Computed values

With DD-r²SCAN, we obtain for the point defect Pt_Ga in hexagonal gallium nitride (in its lowest form at each charge) (remark: not checked against measurements) a lowest principal value of the elastic dipole tensor for q = +1, E_F = E_VBM (positive = expansive) of 0.7 eV, an elastic dipole tensor, middle principal component, q = +1, E_F at VBM, positive if the defect expands the lattice of 9.2 eV and an elastic dipole tensor, max. principal value (q = +1, E_F at VBM, > 0 for expansion) of 11.5 eV.
With RPBE + Boltzmann transport, we obtain for L10 TiGa [P4/mmm] (remark: the same calculation in r2SCAN missed its lab check) a ρ_ph along the a axis at 295 K of 13.9 μΩ cm, a phonon-limited electrical resistivity along c at 295 K of 31.0 μΩ cm and a direction-averaged phonon-limited resistivity at 295 K of 17.0 μΩ cm.
With DFT-r2SCAN, we obtain for CuBe [Pm-3m] (remark: not checked against measurements) an open-sheet share of the Fermi surface area of 86 % and a S_h,closed/S_FS (area ratio, closed hole pockets to total Fermi surface) of 14 %.
With r²SCAN on r²SCAN+rVV10 geometries, we obtain for a Si atom (in Cl2Si; bonded to 2 Cl, and to Ru of the surface) of reacted SiCl4 (split into Cl2Si (on Ru) and 2 × Cl (on Al and Ru)) on bare, unpassivated (110) RuAl (coverage 1.00 per nm²) (remark: other products may be lower) a ground-state q_Bader(Si) of 1.66 e, a Si Bader charge (core-hole state, incl. hole charge) of 0.80 e and a ΔN_Bader of the adsorbate (core-hole state minus ground state, overestimates charge transfer) of 1.41.
Calculations on CoCl adsorbed on Co/Si-terminated CoSi2(110) with r²SCAN+rVV10//rev-vdW-DF2 (remark: the same calculation in rev-vdW-DF2 missed its lab check) yield a formation energy with Co(s), HCl(g) and H2(g) as reference states of -1.79 eV.
With r²SCAN+rVV10 on rescaled r²SCAN geometries, we obtain for one sulfur atom captured by a single vacancy in tungsten (W) [Im-3m] (vacancies in equilibrium, under 1 bar each of H2S and H2, if no compound forms) (remark: not checked against measurements) a log10 of the equilibrium concentration of dissolved S in atoms per host atom at 100 °C of -37.2, a log10 of the equilibrium concentration of dissolved S in atoms per host atom at 400 °C of -21.2 and a log10 of the equilibrium concentration of dissolved S in atoms per host atom at 800 °C of -13.6.
Calculations on C_Si–O_N in beta-silicon nitride (charge -2, C1 symmetry, local vibrational mode: the highest of 2 found about its light atoms, an asymmetric Si-O-Si stretch) with RPBE at r²SCAN's lattice (remark: may lie within the host's longitudinal optical band) yield a harm. freq. of 1143 cm⁻¹.
With r²SCAN+rVV10, we obtain for single Ag atom on freestanding pristine monolayer 1H-WS2 (at the transition state for passing through) a distance from the sheet's mid-plane of 0.00 Å, a Bader charge on the Ag atom of 0.13 e, a local magnetic moment on the Ag atom from Hirshfeld partitioning of 0.06 Bohr magnetons, a net spin magnetization of 1 Bohr magnetons, a nearest-neighbour Ag–S distance of 2.36 Å and a nearest-neighbour Ag–W distance of 2.42 Å.
Calculations on Ru(CO) on Ru(10-15) with r²SCAN+rVV10//rev-vdW-DF2 (remark: the same calculation in rev-vdW-DF2 missed its lab check) yield a formation energy relative to Ru(s), CH4(g), H2O(g) and H2(g) of 1.19 eV.
With r²SCAN with semicore states, we obtain for an O atom (bonded to 3 In at 2.06 to 2.10 Å) in non-crystalline In-Ga oxide of metal composition In:Ga = 3:1 (defect-free, quenched sample 4) (remark: such values missed their lab check; a learned potential made the glass) a NQCC C_Q for ¹⁷O of 4.43 MHz.
With DFT-PBEsol, we obtain for sigma-9 (114)[1-10] symmetric tilt grain boundary in bcc Mo containing B (one solute atom per 0.84 nm²) (remark: only its sign in r2SCAN was checked against measurements) a Rice-Wang change in cleavage work per impurity atom (negative when embrittling), impurity left in place on cleavage of 0.58 eV.
With ωB97M(2)//PBE0-D3(BJ), we obtain for the gas-phase reaction RuI3 → RuI2 + I (remark: not checked against measurements; spin-orbit coupling is treated only roughly) a molar reaction enthalpy at 298 K of 172.4 kJ mol⁻¹.
With DFT-r2SCAN, we obtain for an O vacancy in a stack of amorphous Ta2O5 between TiN(001) electrodes with 5.2 more O per nm² (4.4 Å from the electrode's outer plane at interface 1, in the amorphous Ta2O5, at a site bonded to 2 Ta, 8.6×10¹³ per cm²) (remark: one site in one model; includes another atom's leaving its site; includes a wider rearrangement of the stack; not checked against measurements) a formation energy with E_F at the electrode Fermi level, relative to O2 molecules of 4.16 eV, a ΔE_scav for this O taking an inner N site of the electrode, with the N displaced towards or into the interface, negative if favorable of 4.32 eV, a ΔE_scav for O from this site into a N vacancy already present in the electrode (< 0 favourable) of -0.56 eV and an energy to move O from this site to the nearer interface (negative if favorable) of 2.66 eV.
With r²SCAN+rVV10, we obtain for polar Pca2₁ HfO2 containing Sc on 12.5% of cation sites together with compensating O-site vacancies on 3.12% of O sites (stress-free, one quasi-random Hf28Sc4O62 cell, uniform polarization reversal with oxygen crossing the cation planes, through Pbcm) a mean anion–cation relative displacement of 0.735 Å and a path-averaged Z* per anion of -2.03 e.
Calculations on polar Pca2₁ ZrO2 containing Sb on 6.25% of cation sites together with compensating O-site vacancies on 1.56% of O sites (stress-free, one quasi-random Zr30Sb2O63 cell, single domain, axis 1 the long one and 3 along the polarization as counted from fluorite) with DFT-r2SCAN (remark: not checked against measurements) yield a stiffness coefficient C11 of 325 GPa, a stiffness coefficient C22 of 348 GPa, a stiffness coefficient C33 of 348 GPa, a stiffness coefficient C23 of 115 GPa, a stiffness coefficient C13 of 97 GPa and a stiffness coefficient C12 of 127 GPa.
With ωB97M-V//ωB97X-D3(BJ), we obtain for gaseous ReF3⁻ (anion of: rhenium trifluoride) a ground-state multiplicity of 4.
With r²SCAN+rVV10//rev-vdW-DF2, we obtain for Rh(EtCp) adsorbed on Rh(211) (remark: the same calculation in rev-vdW-DF2 missed its lab check; the slab's lower magnetic state isn't used) a formation energy with Rh(s), CH4(g) and H2(g) as reference states of 5.22 eV.
Calculations on the band of the rock of CH3 bonded to N (mixed with the rock of CH3 bonded to C; the higher in wavenumber of 2 such; 2 modes per cell) at the reacting site after the step N-H* + Hf(NEtMe)4 → N-Hf(NEtMe)3* + HNEtMe on α-cristobalite SiO2(101) slab bearing 4.9 NH2 per square nanometer of surface (1.6 nm² cell) with r²SCAN+rVV10 (remark: such values missed their lab check in r2SCAN+rVV10; one of several forms of this termination; the product may have lower forms) yield an intensity-weighted mean harmonic frequency of 1233 cm⁻¹.
With DD-r²SCAN, we obtain for v_Sc–H_i in cubic scandium oxide (in its lowest form at each charge) (remark: not checked against measurements) a lowest principal value of the elastic dipole tensor for q = -2, E_F = E_VBM (positive = expansive) of 2.1 eV, an elastic dipole tensor, middle principal component, q = -2, E_F at VBM, positive if the defect expands the lattice of 7.8 eV and an elastic dipole tensor, max. principal value (q = -2, E_F at VBM, > 0 for expansion) of 8.1 eV.
Calculations on an In atom (neighbours O at 2.13, 2.14, 2.14, 2.15, 2.21 and 2.42 Å; nearest metal Ga at 2.93 Å; 4.98 Å from the defect) at an O vacancy (charge +1; the missing O was bonded to 1 In and 2 Ga; nearest metals Ga at 1.7 Å, In at 1.9 Å, Ga at 2.5 Å, Ga at 3.3 Å and In at 3.4 Å) in non-crystalline In-Ga oxide of metal composition In:Ga = 1:1 with HSE06 on r²SCAN geometries (remark: a learned potential made the glass; this form is never the stable one in HSE06) yield a s-orbital spin population in the atom's PAW sphere of 0.002 electrons, a p spin population ρ_p inside the atom's PAW sphere of 0.001 electrons and a local d spin magnetization in the PAW sphere of 0.001 electrons.
Calculations on amorphous InGaZnO4 containing an F_i defect (at a site where it rests at charge -1 as a fluoride ion, with F bonded to In at 2.21 Å, In at 2.32 Å, Fermi level at the conduction band minimum, against ½F2) with HISS (remark: a learned potential made the glass; not checked against measurements; one site in one model) yield a charged-state formation energy (q = -1) of -3.57 eV.
Calculations on an O vacancy near the interface of orthorhombic Hf0.5Zr0.5O2(100) on amorphous Al2O3 (0.7 Å into the amorphous Al2O3 from interface 1, total charge +2, reaction: H in the O vacancy + H on a nearby anion → the vacancy + H2) with HISS (remark: one path at one site in one model; not checked against measurements) yield an activation energy for the reverse reaction, E_a,r of 0.26 eV.
With DFT-HSE06, we obtain for V_O with 2 N substituting for 2 adjacent O, near the amorphous HfO2/amorphous InGa3Zn2O8 interface (0.2 Å into the amorphous HfO2 from interface 1) (remark: one site in one model; a metastable level; this method missed its lab check) a +1/0 trap level above the valence band edge of amorphous InGa3Zn2O8 of 1.84 eV.
Calculations on gaseous InH(OEt) (name: ethoxohydridoindium) with ωB97M-V//ωB97X-D3(BJ) (remark: not checked against measurements) yield a vertical IE of 7.83 eV, an adiabatic ionization energy of 6.76 eV, a vertical electron affinity (VEA) of 1.35 eV, an EA (adiabatic) of 1.87 eV and a vertical detachment energy (VDE) of the anion of 2.22 eV.
Calculations on SiMe3(NHSiMe3) adsorbed on amorphous Si2N2O with 1.7 NH2, 3.4 OH and 3.4 NH per nm² (coverage 0.85 per nm², intact) with r²SCAN+rVV10 (remark: not checked against measurements; one small patch, and a learned potential made the glass; the surface is metastable, as it has a lower form) yield an electronic adsorption energy ΔE_ads, exothermic negative of -0.87 eV.
With ωB97M-V//PBE0-D3(BJ), we obtain for the gas-phase reaction PMe3 → PMe2 + Me a bond dissociation enthalpy, ΔH_298 of 313.6 kJ mol⁻¹, a Gibbs free energy change of the reaction at 298 K and 1 bar of 262 kJ mol⁻¹, a Gibbs free energy change of the reaction at 500 K and 1 bar of 227 kJ mol⁻¹ and a Gibbs free energy change of the reaction at 700 K and 1 bar of 192 kJ mol⁻¹.
Calculations on slip by 1/6[11-2] on (111) in BAs [F-43m] (in the glide set, under 2% tensile biaxial strain in the plane) with DFT-r2SCAN yield a slip vector magnitude of 1.992 Å.
With r²SCAN-D4//ωB97X-D3(BJ), we obtain for the electron-impact fragmentation of TeCl(NCO) gas into the cation Te(NCO)⁺ and the atomic anion Cl⁻ (remark: not checked against measurements) a thermodynamic energy threshold E_thr at 0 K of 7.62 eV.
With RPBE//rev-vdW-DF2, we obtain for CO adlayer on Si-terminated NiSi2(111) (1.15 nm² cell) (remark: not checked against measurements) an average adsorption energy per adsorbate at a coverage of 0.9 nm⁻² (negative if bound) of 0.03 eV, an average adsorption energy per adsorbate at a coverage of 3.5 nm⁻² (negative if bound) of 0.05 eV and an average adsorption energy per adsorbate at a coverage of 5.2 nm⁻² (negative if bound) of 0.04 eV.
Calculations on gaseous InCl(NMe2) (name: chloro(dimethylamido)indium) with ωB97M-V//ωB97X-D3(BJ) (remark: not checked against measurements) yield a vertical IE of 8.38 eV, an adiabatic ionization energy (cation is a weakly bound complex of fragments) of 5.32 eV, a vertical electron affinity (VEA) of 1.69 eV, an EA (adiabatic) of 2.53 eV and a vertical detachment energy (VDE) of the anion of 3.11 eV.
Calculations on the reaction HfCp2Cl2 → Hf(C5H5)2Cl* + Cl* (HfCp2Cl2 = dichlorobis(cyclopentadienyl)hafnium) on amorphous MoO3 with 4.1 OH per nm² (a model of molybdenum's native oxide) (1.46 nm² cell) with r²SCAN+rVV10 (remark: not checked against measurements; one patch of a glass that a learned potential made) yield an energy of the adsorbed products relative to the separated reactants of -1.29 eV.
With DFT-PBEsol, we obtain for Pca2₁ HfO2 with 3.12% Sc on cation sites and 1.56% H on anion sites (stress-free, one quasi-random Hf31ScO63H cell, single domain, axis 1 the long one and 3 along the polarization as counted from fluorite) (remark: not checked against measurements) a piezoelectric constant e33 of -1.27 C/m2, a piezoelectric constant e31 of -1.48 C/m2, a piezoelectric constant e32 of -1.37 C/m2, a piezoelectric constant e15 of -0.23 C/m2 and a piezoelectric constant e24 of 0.64 C/m2.